{"formula": "tetragonal ScTiRh", "sg": "#129", "xc": "r²SCAN", "ρ0λ along c [10⁻¹⁶ Ω m²]": 25.42}
{"formula": "trigonal LaPt2PdSi2", "sg": "#164", "xc": "r²SCAN", "ρ0λ along c [10⁻¹⁶ Ω m²]": 120.8}
{"formula": "tetragonal BaCaLa2Rh", "sg": "#123", "xc": "r²SCAN", "ρ0λ along c [10⁻¹⁶ Ω m²]": 29.88}
{"formula": "tetragonal MgSc3Ir2", "sg": "#123", "xc": "r²SCAN", "ρ0λ along c [10⁻¹⁶ Ω m²]": 13.79}
{"formula": "tetragonal Sr4ZnAu", "sg": "#123", "xc": "GGA-PBEsol", "remark": "doubtful", "ρ0λ along c [10⁻¹⁶ Ω m²]": 14.62}
{"formula": "trigonal AgAuIn2", "sg": "#164", "xc": "r²SCAN", "remark": "doubtful", "ρ0λ along c [10⁻¹⁶ Ω m²]": 10.55}
{"formula": "tetragonal Zr4AgCu", "sg": "#97", "xc": "r²SCAN", "ρ0λ along c [10⁻¹⁶ Ω m²]": 12.32}
{"formula": "tetragonal TaAl2", "sg": "#129", "xc": "r²SCAN", "ρ0λ along c [10⁻¹⁶ Ω m²]": 15.45}
{"formula": "tetragonal Y3Ag2In", "sg": "#123", "xc": "r²SCAN", "ρ0λ along c [10⁻¹⁶ Ω m²]": 18.56}
{"formula": "rhombohedral Ti2Zn2C", "sg": "#166", "xc": "r²SCAN", "ρ0λ along c [10⁻¹⁶ Ω m²]": 29.81}
{"formula": "tetragonal NbTi2InB", "sg": "#123", "case": "cell parameters taken from HfTi2InB", "xc": "r²SCAN", "ρ0λ along c [10⁻¹⁶ Ω m²]": 10.86}
{"formula": "tetragonal CaIrGa3", "sg": "#107", "xc": "r²SCAN", "ρ0λ along c [10⁻¹⁶ Ω m²]": 13.89}
{"formula": "tetragonal IrPt", "sg": "#123", "xc": "optB86b-vdW", "ρ0λ along c [10⁻¹⁶ Ω m²]": 3.578}
{"formula": "CaPtAl", "sg": "P4/nmm", "xc": "r²SCAN", "ρ0λ along c [10⁻¹⁶ Ω m²]": 37.77}
{"formula": "hexagonal La2Cu2GeAl", "sg": "#187", "case": "cell parameters taken from La2Cu2GeSn", "xc": "r²SCAN", "ρ0λ along c [10⁻¹⁶ Ω m²]": 25.70}
{"formula": "tetragonal BaAuMg2Si", "sg": "#107", "xc": "r²SCAN", "ρ0λ along c [10⁻¹⁶ Ω m²]": 16.85}